diamond cubic Si [Fd-3m], C on Si's site next to interstitial Cr, charge 0, spin 2, about Cs symmetry, nucleus: Cr with 1 C at 2.08 Å and 8 Si at 2.39 to 2.95 Å, part of the defect and with the most spin
functional: DD-PBE0 on HSE06 geometries
Voronoi atomic spin population ρ: 3.406 electrons